Simulation summary

formula, case, theory, remark, 0 K thermochemical threshold energy [eV]
gas-phase dissociative ionization e⁻ + Nb(OMe)3 → Nb(OMe)2 + OCH3⁺ (rearranged) + 2 e⁻, -, r2SCAN-D4//ωB97X-D3(BJ), not checked against measurements, 11.20
reaction RhCl₃(g) + e⁻ → RhCl₂⁺(g) + Cl⁻(g) + e⁻, -, PBE0-D3(BJ)//ωB97X-D3(BJ), not checked against measurements; a ground state's spin is unsure, 8.48
dissociative electron attachment to gas-phase SiFCl₂Br yielding SiFCl₂⁻ + Br, -, PBE0-D3(BJ)//ωB97X-D3(BJ), not checked against measurements, 1.28
the gas-phase dissociative electron attachment e⁻ + Ir(acac)(CO)2 → Ir(acac)(CO)⁻ + CO, acac: acetylacetonato, ωB97M-V//ωB97X-D3(BJ), not checked against measurements, 1.25
gas-phase dissociative ionization e⁻ + SiCl3(StBu) → SiCl2(StBu)⁺ + Cl + 2 e⁻, -, B2GP-PLYP-D3(BJ)//ωB97X-D3(BJ), not checked against measurements, 11.33
gas-phase DEA pathway from SiF₃(OAc) to the fragment anion OAc⁻ and its neutral counterpart SiF₃, -, B2GP-PLYP-D3(BJ)//ωB97X-D3(BJ), not checked against measurements, 2.17
gas-phase dissociative ionization e⁻ + Bi(OtBu) → Bi⁺ + OtBu + 2 e⁻, -, B2GP-PLYP-D3(BJ)//ωB97X-D3(BJ), not checked against measurements; an atom's spin-orbit lowering may be too small, 9.63
gas-phase dissociative electron attachment e⁻ + Hf(NMe2)2(OiPr) → Hf(NMe2)2⁻ + OiPr, -, r2SCAN-D4//ωB97X-D3(BJ), not checked against measurements, 4.99